We ran LAK on r2SCAN geometries on a Zn atom (bonded to 4 O at 1.91 to 2.03 Å) in non-crystalline In–Ga–Zn oxide with [In]:[Ga]:[Zn] = 1:1:2 (pristine structure from quench run 5) (remark: such values missed their lab check; a learned potential made the glass) and found that its electric quadrupole interaction constant C_Q(⁶⁷Zn) is 18.1 MHz.
We ran DFT-PBEsol on the Σ61 (650)[001] symmetric tilt grain boundary in diamond-cubic Si (remark: not checked against measurements; may depend on the cell's size) and found that its σ_GB (grain boundary energy) is 0.521 J m-2.
We ran DFT-r2SCAN on an O atom (bonded to 3 In and 1 Ga; 3.63 Å from the defect) at an O vacancy (charge 0; the missing O was bonded to 2 In and 1 Ga; nearest metals Ga at 1.6 Å, In at 2.0 Å, In at 2.6 Å, In at 2.9 Å and In at 3.7 Å) in In-Ga-O in the amorphous phase (In:Ga at. ratio 3:1) (remark: such values missed their lab check; a learned potential made the glass) and found that its ¹⁷O C_Q is -2.32 MHz and its η (EFG) is 0.46.
We ran DD-r2SCAN on Re substituting for Hf in monoclinic HfO2 in P21/c (spin-polarized, total moment 2 μB at charge state -1 and 3 μB at charge state -2) (remark: one charge is never the lowest (negative U); the spin is unsure) and found that its double acceptor level (-/2-) above E_v is 5.60 eV and its double acceptor level (-/2-) below E_c is 0.98 eV.